Computed values

Q: What does r2SCAN+U+rVV10 give for RbTlNiCl6 (P312)?
A: The net magnetization is 0.2 Bohr magnetons per atom.

Task: estimate the r2SCAN+rVV10 result for CrTa2Te6 (C2/m).
Answer: net magnetization 0.0 Bohr magnetons per atom

Q: What does r2SCAN+U give for La2MnSbO7 (Imma)?
A: The net magnetization is 0.4 Bohr magnetons per atom.

Task: estimate the DFT-r2SCAN result for TiVIn2 (P4/mmm).
Answer: net magnetization 0.0 Bohr magnetons per atom

Task: estimate the DFT-r2SCAN result for ZrNiIrIn (F-43m).
Answer: net magnetization 0.0 Bohr magnetons per atom

Q: What does DFT-r2SCAN give for Sr2CaNi9 (R-3m)?
A: The net magnetization is 0.3 Bohr magnetons per atom.

Q: What does DFT-r2SCAN give for Y3Rh2Ir (P4/mmm)?
A: The net magnetization is 0.0 Bohr magnetons per atom.

Task: estimate the DFT-r2SCAN result for Cr3C (Cmcm).
Answer: net magnetization 0.0 Bohr magnetons per atom